r²SCAN gives an O atom (bonded to 2 In and 1 Ga; to 2 In, 1 Ga and 1 Zn without the defect; 3.37 Å from the defect) at an O vacancy (charge +2; the missing O was bonded to 2 In and 1 Ga; nearest metals Ga at 2.1 Å, In at 2.4 Å, In at 2.8 Å, Ga at 3.5 Å and In at 3.8 Å) in amorphous InGaZnO4 generated with a cooling rate of 270 K/ps (remark: such values missed their lab check; a learned potential made the glass; includes a lasting rearrangement of the glass; the sign means little, as η is near 1) a ¹⁷O QCC (C_Q) of -4.93 MHz and an EFG asymmetry parameter η of 0.97.